{"formula": "Mo3Cr3Ga2", "sg": "Pmm2", "xc": "r2SCAN meta-GGA", "Mo 4d orbital occupancy per atom": 5.3, "band center ε_4d − E_F of occupied Mo states [eV]": -2.60, "Cr 3d orbital occupancy per atom": 5.0, "band center ε_3d − E_F of occupied Cr states [eV]": -2.13, "Ga 4s orbital occupancy per atom": 1.1, "band center ε_4s − E_F of occupied Ga states [eV]": -7.64}
{"formula": "Ga2Cr4O9", "sg": "P-3c1", "xc": "r2SCAN+U", "Ga 4s orbital occupancy per atom": 0.5, "centre of gravity of the occupied Ga 4s states with respect to the top of the valence band [eV]": -6.65, "Ga 4p orbital occupancy per atom": 0.7, "centre of gravity of the occupied Ga 4p states with respect to the top of the valence band [eV]": -4.96, "Cr 3d orbital occupancy per atom": 4.1, "centre of gravity of the occupied Cr 3d states with respect to the top of the valence band [eV]": -2.37}